Computed values

At the r2SCAN level, InNiZr (space group Pmma, no. 51) shows a resistivity times mean free path along worst axis of 151 ×10⁻¹⁶ Ω m².

At the r2SCAN level, WV<sub>5</sub>Si<sub>2</sub> (space group P-4m2, no. 115) shows a resistivity times mean free path along worst axis of 14.3 ×10⁻¹⁶ Ω m².

According to r2SCAN, RhNi<sub>2</sub> (space group P2<sub>1</sub>/m, no. 11) has a resistivity times mean free path along worst axis of 8.69 ×10⁻¹⁶ Ω m² and a spin polarisation of current of 6 %.

According to r2SCAN, Sc<sub>2</sub>CAs (space group P6<sub>3</sub>/mmc, no. 194) has a resistivity times mean free path along worst axis of 868 ×10⁻¹⁶ Ω m².